1. hafnium ruthenium iodide HfRuI$_{6}$ [No. 162]: r2SCAN+rVV10 electron band mass 1.40 m_e
2. NpCl$_{3}$F [No. 12]: r2SCAN+rVV10 electric field gradient V$_{zz}$ at F 3.57 ×10²¹ V/m², EFG asymmetry (F) 0.33
3. Sc2MgHf [R3m]: DFT-r2SCAN ⟨q$_{Bader}$⟩(Sc) 0.85 e, ⟨q$_{Bader}$⟩(Mg) -0.36 e, ⟨q$_{Bader}$⟩(Hf) -1.33 e
4. Pb3Ho2Sn3S12 [Pmc21]: DFT-r2SCAN minimum Sn–S interatomic distance 2.44 Å, minimum Ho–S interatomic distance 2.76 Å, minimum Pb–S interatomic distance 2.90 Å
5. calcium platinum oxide CaPtO$_{3}$ [No. 62]: DFT-r2SCAN minimum Pt–O interatomic distance 2.03 Å, minimum Ca–O interatomic distance 2.26 Å
6. WRu2Ir [Amm2], 193Ir Mössbauer spectrum: DFT-r2SCAN chemical isomer shift of Ir relative to iridium metal 1.04 mm/s
7. Y3Sc2 [R-3m]: DFT-r2SCAN largest local spin moment inside an integration sphere 0.73 μB
8. thallium protactinium plutonium selenide Tl$_{3}$PaPu$_{2}$Se$_{6}$ [No. 12]: r2SCAN+rVV10 ⟨q$_{Bader}$⟩(Tl) 0.55 e, ⟨q$_{Bader}$⟩(Pa) 2.04 e, ⟨q$_{Bader}$⟩(Pu) 1.60 e, ⟨q$_{Bader}$⟩(Se) -1.15 e